{"compound": "rhombohedral Al3Ga2PSb4", "space_group": "R3m", "method": "GGA-PBEsol", "remark": "without LO-TO splitting", "highest Γ-point phonon frequency [1/cm]": 412}
{"compound": "Hf3Pt2SSe9", "space_group": "P3m1", "system": "+1% uniaxial strain along [1-100], other dimensions held", "method": "r2SCAN+rVV10", "remark": "without LO-TO splitting", "highest Γ-point phonon frequency [1/cm]": 303}
{"compound": "cubic Sc-Ni compound ScNi5", "space_group": "F-43m", "system": "-0.8% (111) biaxial strain", "method": "PET-OMAD-S (machine-learned potential)", "remark": "without LO-TO splitting", "highest Γ-point phonon frequency [1/cm]": 423}
{"compound": "trigonal ZrNbVN3 (zirconium niobium vanadium nitride)", "space_group": "P-3m1", "method": "SevenNet-l3i5 (machine-learned potential)", "remark": "without LO-TO splitting", "highest Γ-point phonon frequency [1/cm]": 894}
{"compound": "CuSbF6", "space_group": "R-3", "method": "SevenNet-l3i5 (machine-learned potential)", "remark": "without LO-TO splitting", "highest Γ-point phonon frequency [1/cm]": 485}
{"compound": "Li3BN2", "space_group": "P42/mnm", "system": "at 10 GPa", "method": "SOGGA", "remark": "without LO-TO splitting", "highest Γ-point phonon frequency [1/cm]": 1768}
{"compound": "Cd2Mg3S2Te3", "space_group": "R3m", "method": "AM05", "remark": "without LO-TO splitting", "highest Γ-point phonon frequency [1/cm]": 309}
{"compound": "rhombohedral CdSb4TeTl4", "space_group": "R3m", "system": "using the CdTl4Sb4Se cell parameters", "method": "PET-MAD-S 1.6 (machine-learned potential)", "remark": "without LO-TO splitting", "highest Γ-point phonon frequency [1/cm]": 171}
{"compound": "orthorhombic Mo-Ir-Rh compound Mo2IrRh", "space_group": "Pmm2", "method": "GGA-PBEsol", "remark": "without LO-TO splitting", "highest Γ-point phonon frequency [1/cm]": 228}
{"compound": "trigonal Pb5S5SeSn", "space_group": "P3m1", "system": "+2.4% (0001) biaxial strain", "method": "GGA-PBEsol", "remark": "without LO-TO splitting", "highest Γ-point phonon frequency [1/cm]": 223}
{"compound": "rhombohedral GePbSi3", "space_group": "R3m", "method": "PET-OMat-S (machine-learned potential)", "remark": "without LO-TO splitting", "highest Γ-point phonon frequency [1/cm]": 450}
{"compound": "tetragonal AuAlSe2 (gold aluminum selenide)", "space_group": "I-42d", "method": "HSE06", "remark": "without LO-TO splitting", "highest Γ-point phonon frequency [1/cm]": 353}
{"compound": "trigonal Pb2HgZnS4 (lead mercury zinc sulfide)", "space_group": "P3m1", "method": "MACE-MPA-0 (machine-learned potential)", "remark": "without LO-TO splitting", "highest Γ-point phonon frequency [1/cm]": 283}
{"compound": "CdI2-type Te2V", "system": "-3% (0001) biaxial strain", "method": "HSE06+D3(BJ)", "remark": "without LO-TO splitting", "highest Γ-point phonon frequency [1/cm]": 274}
{"compound": "tetragonal CaHgF4 (calcium mercury fluoride)", "space_group": "P4/mmm", "method": "SevenNet-0 (machine-learned potential)", "remark": "without LO-TO splitting", "highest Γ-point phonon frequency [1/cm]": 360}
{"compound": "HfSSe", "space_group": "P3m1", "system": "at 1.5 GPa", "method": "rVV10", "remark": "without LO-TO splitting", "highest Γ-point phonon frequency [1/cm]": 317}
{"compound": "tetragonal As4BeGe2Zn", "space_group": "I-4", "method": "HSE06", "remark": "without LO-TO splitting", "highest Γ-point phonon frequency [1/cm]": 516}
{"compound": "TaTi3CN3", "space_group": "P-6m2", "method": "SevenNet-0 (machine-learned potential)", "remark": "without LO-TO splitting", "highest Γ-point phonon frequency [1/cm]": 540}
{"compound": "InAl3Ga3P4Sb3", "space_group": "Cm", "system": "+1.5% biaxial strain in the (001) plane", "method": "HSE06", "remark": "without LO-TO splitting", "highest Γ-point phonon frequency [1/cm]": 415}
{"compound": "monoclinic RhAlBr6 (rhodium aluminum bromide)", "space_group": "C2", "method": "rVV10", "remark": "without LO-TO splitting", "highest Γ-point phonon frequency [1/cm]": 286}
{"compound": "orthorhombic Na4AuBr3 (sodium gold bromide)", "space_group": "Cmmm", "method": "HSE06", "remark": "without LO-TO splitting", "highest Γ-point phonon frequency [1/cm]": 197}
{"compound": "monoclinic Br2GeI", "space_group": "C2/m", "method": "PET-OMat-S+D3(BJ) (machine-learned potential)", "remark": "without LO-TO splitting", "highest Γ-point phonon frequency [1/cm]": 305}
{"compound": "HgHfI6", "space_group": "R-3", "method": "LDA", "remark": "without LO-TO splitting", "highest Γ-point phonon frequency [1/cm]": 156}
{"compound": "rhombohedral ScI3 (scandium iodide)", "space_group": "R-3", "system": "(0001) biaxial strain, ε_∥ = +3%, ε_⊥ = 0", "method": "HSE06+D3", "remark": "without LO-TO splitting", "highest Γ-point phonon frequency [1/cm]": 251}